Crystal; Space group; System; Functional; Remark; Result
CdSiAsP; P-4, #81; superlattice with a 2 + 2 repeat; r2SCAN; -; hole mass (harmonic mean over directions) 0.242 m_e
ordered LaYMgAl0.5Ga0.5; Pma2, #28; superlattice with a 2 + 2 repeat; WC; -; density of states within about 0.4 eV of the Fermi level 0.822 states/eV per atom
Hf4Co2NiPd; Pmm2, #25; superlattice with a 2 + 2 repeat; OFR2; -; density of states within about 0.4 eV of the Fermi level 0.736 states/eV per atom
Ta2Ni3; P4/nmm, #129; -; PBEsol; -; volume 13 Å³/atom
TaRh; Pmma, #51; -; r2SCAN; -; density of states within about 0.4 eV of the Fermi level 0.842 states/eV per atom
ordered CsCuS0.5Se0.5; Amm2, #38; -; r2SCAN; -; calculated band gap 1.8 eV
nickel monotelluride (NiTe); -; two-dimensional structure, double layer, interlayer rotation 180°, Te over a subsurface Te site; LDA; -; density of states within about 0.2 eV of the Fermi level 0.813 states/eV per atom
ordered ZnIn0.5Ga0.5PO; Pm, #6; superlattice with a 1 + 1 repeat; PBEsol; -; formation energy -0.7 eV/atom
silicon monophosphide (SiP); -; two-dimensional structure, double layer, 180° relative rotation, P facing a hollow of the other layer; HSE06+D3; -; "lattice constant a 3.500 Å; mean distance to the nearest neighbour 2.253 Å; height between the outermost atoms 12.19 Å; spacing of the two layers' centres 7.833 Å"
Ca2CdZnS4; Pmm2; -; SOGGA; -; electron effective mass 0.25 m_e
Y2CrFeIn; Pmma; 2 + 2 superlattice; PET-OMat-S (machine-learned potential); -; "shear modulus (Hill average) 26.97 GPa; Young's modulus (Hill average) 70.93 GPa; Poisson's ratio (Hill average) 0.315; longitudinal speed of sound in a polycrystal 4.029 km/s; transverse speed of sound in a polycrystal 2.094 km/s; elastic Debye temperature 250.4 K"
HfNbSi2C4; Pm, #6; superlattice with a 1 + 1 repeat; MN15-L; -; calculated band gap 0.0 eV
B2AsP; Pmc21; -; HSE06; -; calculated band gap 1.5 eV
Co6Al5Ge; Cmmm, #65; -; PBEsol; -; formation energy -0.5 eV/atom
WRh2Ni; I4/mmm, #139; -; PET-OMat-S (machine-learned potential); -; formation energy -0.2 eV/atom
InSnBi; P3m1, #156; -; optB86b-vdW; -; density of states within about 0.4 eV of the Fermi level 0.521 states/eV per atom
ordered TaZrInAl0.5Ga0.5; P4mm, #99; superlattice with a 2 + 2 repeat; HSE06; -; formation energy -0.3 eV/atom
Hf2TiN; Cmmm, #65; -; r2SCAN; -; volume 16 Å³/atom
Nb6GeSb; P-4m2, #115; superlattice with a 2 + 2 repeat; PBEsol; -; elastic Debye temperature 380.6 K
TiHfCN; C2/m, #12; -; PET-OMAD-S (machine-learned potential); -; volume 11 Å³/atom
Sc2ZrO; P6_3/mmc, #194; -; r2SCAN; -; density of states within about 0.4 eV of the Fermi level 0.879 states/eV per atom
SnSiC; I-4m2, #119; -; PET-OMat-S (machine-learned potential); -; bulk modulus 97 GPa
LuHBr2; P6_3/mmc, #194; -; HSE06+BSE; doubtful; "binding energy of the lowest direct exciton 0.485 eV; refractive index at 589 nm with excitons 2.264"
CoFe3PdNi; Pm, #6; -; r2SCAN; -; magnetic moment 1.9 μB/atom